{"compound": "CdZnS2", "space_group": "R3m", "system": "-2.4% uniaxial strain along [0001], other dimensions held", "method": "PBEsol", "direction-averaged hole mass m_h (harmonic mean) [m₀]": 0.330, "E_strain [meV per atom]": 5.451, "longitudinal stress in uniaxial tension (+) or compression (−) [GPa]": -3.040}